Calculated properties

Within DFT-r2SCAN, Mo2Y5O12 in C2/m, #12 (uniaxial strain ε = -1.5% along [100]) is found to have a net magnetization of 0.05 Bohr magnetons per atom. CrSI in Pmmn was studied in v2-sregTM, where its net magnetization equals 1.00 Bohr magnetons per atom.